When H₂ precursor or reactant on an unpassivated β-Si₃N₄(0001) surface (coverage 0.67 per nm², reacted: split into H (on N) and H (on Si), 1 H-H bond opened) is calculated with ωB97M-V//r2SCAN+rVV10 (remark: not checked against measurements; the surface is metastable, as it has a lower form), the reactive adsorption energy from the gas (negative if exothermic) is -2.27 eV.